formula & system & theory & separation between the aluminum atom and each of its 4 nearest germanium atoms [Å] & Al–Ge stretching force constant for the 4 nearest Ge neighbors [eV/Å²] \\
\hline
zincblende Ge0.5Si0.5 & aluminum at the silicon position, ordered model, charge -1 & DFT-r2SCAN & 2.44 & 7.3 \\